DFT results

Calculations on monoclinic LiVO2(OH)2 [#4] with r²SCAN+rVV10 yield a theoretical min. direct gap of 3.07 eV.